Computed values

GGA-PBEsol gives a neutral interstitial B atom in NbMo7 (space group R-3m) (32-site supercell) a density of states within about 0.4 eV of the Fermi level of 0.599 states/eV per atom. r2SCAN+SOC predicts that a neutral Ag-on-Cu antisite in Sc4Pt2AgCu (space group R-3m) (32-atom cell) has a density of states within about 0.4 eV of the Fermi level of 0.610 states/eV per atom. r²SCAN gives Pd-site Ni in PdAuAgIn (space group I-4m2) (1 out of 8) a density of states within about 0.4 eV of the Fermi level of 0.357 states/eV per atom. optPBE-vdW gives Hg substituting for Zn in Sr5Mg4Zn (space group P4/mmm) (1 in 4) a density of states within about 0.4 eV of the Fermi level of 0.862 states/eV per atom. In experiments on Fe3Al (Fm-3m), the ordered moment is 2.14 μB (D03, for Fe, the other Fe site, not Fe1). r²SCAN gives Fe3Al (space group Fm-3m) a density of states within about 0.4 eV of the Fermi level of 0.694 states/eV per atom, a spin polarisation near the Fermi level of -56.20 % and a largest spin moment on one atom of 2.693 μB. r²SCAN predicts that Mn4Ni5PdCu2 (space group I4mm) has a density of states within about 0.4 eV of the Fermi level of 0.405 states/eV per atom, a spin polarisation near the Fermi level of -26.64 %, a largest spin moment on one atom of 3.849 μB and an energy of mixing from Mn2Pd3Cu and Mn2Ni3Cu in the P4/mmm structure of 21.26 meV/atom. BEEF-vdW predicts that Ba2Au3Cu (space group Fmmm) has a density of states within about 0.4 eV of the Fermi level of 0.396 states/eV per atom. HSE06 gives Co8NiB2Si4 (space group I-42m) a density of states within about 0.4 eV of the Fermi level of 0.429 states/eV per atom. GGA-PBEsol predicts that Re8CrFeSi6 (space group I-42m) has a density of states within about 0.4 eV of the Fermi level of 0.723 states/eV per atom, a spin polarisation near the Fermi level of 2.18 %, a largest spin moment on one atom of 1.522 μB and an energy of mixing from Re4CrSi3 and Re4FeSi3 in the I4/mcm structure of 6.151 meV/atom. r²SCAN predicts that a neutral Nb monovacancy in Nb2AuC (space group R-3m) (28-site supercell) has a density of states within about 0.4 eV of the Fermi level of 0.469 states/eV per atom. GGA-PBEsol gives Co-site Ni (site 1 of 4) in CoCu (space group R3m) (doped with 6.25% nickel) a density of states within about 0.4 eV of the Fermi level of 0.880 states/eV per atom, a spin polarisation near the Fermi level of -57.61 %, a net spin moment of the cell of 24.3 μB and a largest spin moment on one atom of 1.671 μB. HSE06 predicts that BaFeNiP2 (space group Imm2) has a density of states within about 0.4 eV of the Fermi level of 0.377 states/eV per atom and a largest spin moment on one atom of 2.759 μB. r²SCAN gives Sc5Cu2 (space group C2/c) a density of states within about 0.4 eV of the Fermi level of 0.911 states/eV per atom. GGA-PBEsol gives TiW3 (space group Fm-3m) a density of states within about 0.4 eV of the Fermi level of 0.800 states/eV per atom. r²SCAN predicts that Pt-site Cd in 1T-PtTe2 (1 out of 9) has a density of states within about 0.4 eV of the Fermi level of 0.387 states/eV per atom. r²SCAN gives Ge-site Co in hexagonal Mn3Ge (1 out of 6) a density of states within about 0.4 eV of the Fermi level of 0.675 states/eV per atom, a spin polarisation near the Fermi level of -32.77 % and a largest spin moment on one atom of 3.380 μB. HSE06 predicts that vanadium-site Mn (site 4 of 5) in V12AuSi3 (space group Pmmm) (1 out of 24) has a density of states within about 0.4 eV of the Fermi level of 0.755 states/eV per atom. HSE06 predicts that H substituting for O in anti-CdI2-type Ti2O (space group P-3m1) (1 in 9) has a density of states within about 0.4 eV of the Fermi level of 0.326 states/eV per atom. GGA-PBEsol predicts that a neutral Mg vacancy in MgRuCo2C (space group P4/mmm) (30-atom cell) has a density of states within about 0.4 eV of the Fermi level of 1.003 states/eV per atom, a spin polarisation near the Fermi level of -46.08 %, a net spin moment of the cell of 12.95 μB and a largest spin moment on one atom of 1.004 μB. AM05 predicts that Pd-site Pt (site 2 of 4) in MnFePd2Ni4 (space group Pm) (doped with 12.5% platinum) has a density of states within about 0.4 eV of the Fermi level of 0.861 states/eV per atom, a spin polarisation near the Fermi level of -21.48 %, a net spin moment of the cell of 38.45 μB and a largest spin moment on one atom of 3.533 μB. HSE06 gives N-site O in Hf4MoC3N2 (space group R-3m) (1 out of 6) a density of states within about 0.4 eV of the Fermi level of 0.203 states/eV per atom. r²SCAN predicts that neutral P on the Se site in ScZrPSe (space group R3m) (52-site supercell) has a density of states within about 0.4 eV of the Fermi level of 0.324 states/eV per atom. r2SCAN+SOC predicts that Ti7WSn2C4P2 (space group Aem2) (dopants far apart) has a density of states within about 0.4 eV of the Fermi level of 0.413 states/eV per atom. r²SCAN gives Mg9LaGa3 (space group P-1) a density of states within about 0.4 eV of the Fermi level of 0.373 states/eV per atom.